Computed values

Ca6AsN2Br3 [C2/m]; r2SCAN shifted to the HSE06 gap; absorption threshold for vertical transitions at α = 1 μm⁻¹ 3.08 eV; computed blueshift of the absorption onset from the bandgap 0.18 eV; absorption threshold for vertical transitions at α = 10 μm⁻¹ 3.34 eV; direct absorption coefficient at 589 nm 0.00 per μm; ideal solar cell efficiency for a 0.5 μm thick absorber with direct absorption only 4.0 %
Ca3ZnGa3Ge2 [P-62m]; r2SCAN; mean Ca Bader volume 13.8 Å³; mean Zn Bader volume 20.1 Å³; mean Ga Bader volume 22.3 Å³; mean Ge Bader volume 29.2 Å³
Y3MgPt12 [P4/mmm]; r2SCAN; ε_2 at 3 eV excluding the intraband (Drude) term 15; ε_2 at 5 eV excluding the intraband (Drude) term 9.9
ScHO [F-43m]; r2SCAN; electron effective mass m_n* (density of states) 3.8 m0; effective density of states in the conduction band at 300 K 1.8e+20 per cm³; ΔE to next CB 1.19 eV; valence-band hole effective mass 1.3 m0; hole DOS mass m_dh 5.8 m0; effective density of states in the valence band at 300 K 3.5e+20 per cm³
MgTa4Pt5 [P4/mmm]; r2SCAN; optical absorption per unit volume of a small spherical particle in water between 400 and 700 nm 15 μm²/μm³; optical absorption per unit volume of a small spherical particle in water between 700 and 1350 nm 3.9 μm²/μm³
TiTaNb4 [C2/m]; r2SCAN; elastic constant C44 27.2 GPa; elastic constant C55 28.5 GPa; elastic constant C66 12.2 GPa; elastic constant C15 17.3 GPa; elastic constant C25 3.6 GPa; elastic constant C35 -15.5 GPa
Cu4IBr2Cl [I-42m]; r2SCAN + SOC; split-off energy Δ_so 0.092 eV; valence-band spin splitting 0.00 meV; spin splitting Δ_CB 0.00 meV
GdMo4C4 [I4/m]; r2SCAN; net spin moment 0.00 Bohr magnetons per atom
NbCuGe [P4/nmm]; r2SCAN; volume per atom 14.7 Å³/atom
LaNiCu [C2/m]; r2SCAN; optical absorption per unit volume of a small spherical particle in water between 400 and 700 nm 16 μm²/μm³; optical absorption per unit volume of a small spherical particle in water between 700 and 1350 nm 5.3 μm²/μm³
C24H28N4O14 [P1]; r2SCAN + SOC; valence-band spin splitting 0.00 meV; spin splitting Δ_CB 0.00 meV
Ca2RhAg [P4/mmm]; r2SCAN; lightness in the CIE L*a*b* color space 85; CIE a* 2; colour coordinate b* 4; chroma (C*_ab) 4